Computed values

compound  symmetry  theory  result
tetragonal MgMnFeO4  P4122, no. 91  r2SCAN+U  CBM effective mass 2.40 m_0
monoclinic C10H11CoNO8  P21, no. 4  r2SCAN+rVV10  stiffness matrix element C46 3.9 GPa